First-principles data

amorphous Si4O5N2, reaction Si-O + HBr → Si-Br + H-O of one molecule with one Si-O bond, at one 1.64 Å bond picked for a low transition state and for a low product, with the attacked Si bonded to 3 O and 1 N, and the leaving O to 2 Si at an angle of 94° to the bond by rev-vdW-DF2 on r2SCAN+rVV10 geometries (remark: barely checked against measurements; a learned potential made the glass; probably about 0.2 eV too low, to judge by coupled cluster on molecules) -> ETS (vs. free gas + empty glass) 0.00 eV, barrier to reaction from the molecule's energetically most favourable state beside the bond 0.38 eV
wurtzite AlN [P63mc], interstitial As, neutral, 1 unpaired electron by PBEsol -> dNN(As–N) 1.83 Å, bond-stretching force constant k between As and its nearest N neighbor 20.9 eV/Å², dNN(As–Al) 2.24 Å, bond-stretching force constant k between As and its nearest Al neighbor 14.7 eV/Å², As–Al distance to the 2nd nearest Al atom 2.27 Å, k_stretch(As–Al) for the 2nd closest Al atom to As 12.4 eV/Å²
a-InGaZnO (In:Ga:Zn = 1:4:1), O atom (neighbours Ga at 1.89 Å (which has 4 O), Ga at 1.93 Å (4 O), Ga at 1.95 Å (4 O); 2.32 Å from the defect) at an O vacancy with one H 2.5 Å away (charge +1; as H on metal; the missing O was bonded to 3 Ga; the metals nearest to the vacant site are Ga at 1.8 Å, Ga at 2.2 Å, Ga at 2.3 Å, Zn at 2.8 Å and Ga at 3.1 Å) by r2SCAN ΔSCF (remark: not checked against measurements; a learned potential made the glass; without the cell's charged background, about 0.2 eV higher per unit of positive charge) -> O 1s core-level binding energy shift relative to the O average in the defect-free film 0.65 eV
arsenic vacancy near the interface between Al2O3 and In-terminated InAs(001), 5.1 Å deep in InAs, measured from interface 1 (upper cation-terminated (001) face of InAs against Al2O3), 4 In neighbours by TASK (remark: one site in one model; the defect moves or rebonds away from this site; the same calculation in HSE06 missed its lab check) -> defect effective U parameter centered on charge state -2 -0.31 eV
the reaction Co(iPr-amd)2(g) + 8 O3(g) → Co(s) + 12 CO2(g) + 4 HCN(g) + 15 H2(g), iPr-amd: N,N'-diisopropylacetamidinate by RPBE//rev-vdW-DF2 (remark: this method missed its lab check, putting depositions too far uphill) -> ΔEel for the reaction -49.91 eV, reaction free energy at 200 °C with each gas at 1 bar -66.78 eV, reaction free energy at 300 °C with each gas at 1 bar -69.67 eV, reaction free energy at 400 °C with each gas at 1 bar -72.59 eV
oxygen-vacancy–nitrogen complex near the interface of an amorphous Al2O3 film on amorphous InGaZn4O7, 0.2 Å into the a-InGaZn4O7 from interface 2 by r2SCAN (remark: one site in one model; one charge is only metastable; the glass itself may hold the carrier; includes a wider rearrangement of the stack; the same calculation in HSE06 missed its lab check) -> thermodynamic transition level ε(+2/+1) relative to the valence band maximum of amorphous InGaZn4O7 1.82 eV
amorphous LaAlO3, one He atom, at one cell's bottleneck, in a ring of 2 Al, 2 La and 4 O atoms, centred 1.79 Å from the nearest atom of the undisturbed glass, closest contact He to O 2.08 Å by r2SCAN on r2SCAN+rVV10 geometries (remark: not checked against measurements; a learned potential made the glass) -> gas permeation barrier, taken as the maximum insertion energy along the easiest path through the glass with respect to the free gas 1.06 eV, activation energy for diffusion, from the most stable site to the top of the easiest path through the glass 0.88 eV
shorted metal-ferroelectric-metal structure of Pca2_1 Hf0.5Zr0.5O2(111) with Ru(0001) as top and bottom electrodes, 6-cation-layer film, cation-ordered, strained hcp Ru electrodes matching the film, abrupt single domain, cubic fluorite taken as zero polarization, Mo in place of Ru in the top electrode's first plane, the top interface at the head of P by PBEsol on r2SCAN+rVV10 geometries (remark: not checked against measurements) -> electric field across the film thickness (negative when opposing the polarisation) -2.8 MV/cm
α-Al2O3 [R-3c], Mg on Al's site next to N on O's site, charge -1, spin 1/2, about C1 symmetry, nucleus: Al with 1 N at 1.88 Å and 5 O at 1.88 to 1.97 Å, 1.88 Å from the atom with the most spin by HSE06 -> ²⁷Al quadrupolar coupling constant -5.85 MHz, η_EFG 0.36, spin density integrated over the atom's Voronoi cell 0.003 electrons, Ns↑ − Ns↓ in the atom's PAW sphere -0.003 electrons, Np↑ − Np↓ in the atom's PAW sphere -0.003 electrons, Nd↑ − Nd↓ in the atom's PAW sphere 0.002 electrons
reaction Ti(N(CH3)2)Cl* → TiCl* + N(CH3)2* on N/Ti-terminated TiN(100) by rev-vdW-DF2 (remark: an earlier saddle may be higher) -> transition-state Ti–C bond length for the bond being broken 3.43 Å, ν‡ (magnitude of the imaginary frequency, fixed slab) 33 cm^-1, q_Bader(ads) at the TS -0.30 e, change in forward activation energy on including zero-point energy -0.07 eV
the gas-phase abstraction Rh(EtCp)(chd) + Br → Rh(cyclo[CH2CHCHCHCHCH])(EtCp) + HBr, chd: 1,3-cyclohexadiene by ωB97M-V//ωB97X-D3(BJ) -> Eckart tunnelling factor κ at 100 °C for the highest TS 1, Eckart tunnelling factor κ at 200 °C for the highest TS 1, Eckart tunnelling factor κ at 300 °C for the highest TS 1, Eckart tunnelling factor κ at 400 °C for the highest TS 1
amorphous SiCN:H with a hydrogen content of 21 at.% (simulation cell Si46N32C26H28), reaction Si-N + H2 → Si-H + H-N of one molecule with one Si-N bond, lowest of all such bonds tested by r2SCAN+rVV10 (remark: this method missed its lab check on reaction energies; the glass is a bond-switching model; this glass's gap and easiest reactions may be those of defects) -> ΔEr with respect to the isolated gas molecule and the empty glass host (exothermic if < 0) -0.89 eV
wurtzite GaN, gold substitutional on gallium (Au_Ga), q = -2, defect density 1×10²⁰ cm⁻³, without phonon-carrier scattering by PBEsol (partly with r2SCAN force constants) + T-matrix and Boltzmann transport (remark: the same calculation in r2SCAN missed its lab check on dopants that give free carriers; the defect's scattering is probably a little low; from a small supercell, whose images affect the defect strongly; rough, as an atom is too loosely held to be harmonic) -> average phonon-defect scattering rate at 1 THz 11 ns⁻¹, average phonon-defect scattering rate at 1.5 THz 130 ns⁻¹, average phonon-defect scattering rate at 2 THz 130 ns⁻¹, average phonon-defect scattering rate at 3 THz 27 ns⁻¹, average phonon-defect scattering rate at 4 THz 98 ns⁻¹, average phonon-defect scattering rate at 6 THz 84 ns⁻¹
low-cristobalite SiO2(101) (single-silanol coverage: 4.9 nm⁻²), band of the N-C stretch of CH2 bonded to C and N (mixed with the C-C stretch of CH3 bonded to C; the lower in wavenumber of 2 such; one mode per cell) at the reacting site after the step O-H* + Hf(NEtMe)4 → O-Hf(NEtMe)3* + HNEtMe, slab model with a cell area of 1.6 nm² by rev-vdW-DF2 (remark: the product may have lower forms) -> bond length averaged over the stretching bonds 1.485 Å
4H-SiC, fluorine substitutional on carbon adjacent to a vanadium substitutional on silicon, 4H polytype, charge +1, spin 3/2, on the hexagonal site of C and the quasi-cubic site of Si, about C1 symmetry, nucleus: Si with 4 C at 1.87 to 1.89 Å, 5.31 Å from the atom with the most spin by HSE06 (remark: this charge is never the stable one; a state with opposed spins is lower; the ground state is unsure; the isotropic part lacks core polarization) -> ²⁹Si principal hyperfine coupling constant (smallest in magnitude) -13.1 MHz, middle principal silicon-29 HFC value by magnitude -13.3 MHz, ²⁹Si HF tensor principal value Aii (largest in magnitude) -16.7 MHz
Al-site Cl in the Σ5 (210)/[001] symmetric tilt GB of RuAl with the CsCl structure, segregant areal density 0.84 nm^-2 by LAK + Landauer transport (remark: the same calculation in r2SCAN missed its lab check on pure metals' clean boundaries; may not be converged) -> excess specific resistance relative to the clean boundary -0.030 fΩ m², specific resistance 1.92 fΩ m², R̄ 71.8 %, Landauer conductance per unit cross-sectional area 0.3748 ×10¹⁵ S/m²